Within r²SCAN, tetragonal Mn3Ta2Ti (space group P4/mmm, #123) is found to have a states at the Fermi level of 0.46 per eV per atom.
Within r²SCAN, tetragonal Al6AuBa (space group P4/mmm, #123) is found to have a unscreened plasma energy of free electrons of 4.27 eV, a least unscreened plasma energy over polarisations of 3.41 eV, a lowest plasmon of 12.61 eV, a sunlight absorbed by an opaque piece of 42 %, a daylight through a 10 nm film of 19 % and a width of hyperbolic range of 0.00 eV.
orthorhombic AlAu2Zn3 (space group Cmcm, #63) was studied in r²SCAN, where its reflectance (450 nm) equals 56 %, its reflectance (550 nm) equals 54 %, its reflectance (633 nm) equals 53 % and its reflectance (650 nm) equals 54 %.
Within r²SCAN, rhombohedral CHf4N3 (space group R-3m, #166) is found to have a mean Bader basin volume (Hf) of 11.1 Å³, a mean Bader basin volume (C) of 13.3 Å³ and a mean Bader basin volume (N) of 12.3 Å³.
Within r²SCAN, tetragonal Ge4La2Pd3Zr (space group P-4m2, #115) is found to have a volume of 20 Å³ per atom.
Within r²SCAN, Ti4PdCu (space group Cmmm) is found to have a states at the Fermi level of 0.60 per eV per atom.
trigonal MoS6Se2W3 (space group P3m1, #156) was studied in r2SCAN+rVV10 shifted to the HSE06 gap, where its refractive index at 589 nm (across c) equals 4.77 and its refractive index at 589 nm (along c) equals 3.16.
monoclinic GeO4Pd (space group C2/m, #12) was studied in r2SCAN+rVV10, where its electron effective mass equals 1.00 electron masses.
C8H7I2NS2 (space group Pna21) was studied in r2SCAN+rVV10, where its electrons per atom (filled shells, S 3p) equals 3.9, its band centre from the valence band top (filled shells, S 3p) equals -3.64 eV, its electrons per atom (filled shells, I 5p) equals 5.1 and its band centre from the valence band top (filled shells, I 5p) equals -1.77 eV.
Within r2SCAN+rVV10, monoclinic Ag2SrTe2 (space group C2/c, #15) is found to have a nearest neighbours (Ag–Te) of 2.75 Å and a nearest neighbours (Sr–Te) of 3.27 Å.
tetragonal CoGeNi2 (space group I4/mmm, #139) was studied in r²SCAN, where its unscreened plasma energy of free electrons equals 3.56 eV, its least unscreened plasma energy over polarisations equals 3.46 eV, its lowest plasmon equals 18.69 eV, its plasmonic quality −ε1/ε2 at 633 nm equals 0.37, its sunlight absorbed by an opaque piece equals 35 % and its daylight through a 10 nm film equals 21 %.
Within r²SCAN, Sr2PdPt4Ge3 (space group P-4m2) is found to have a width of hyperbolic range of 0.00 eV and a mean interband ε2 from 800 to 2500 nm of 32.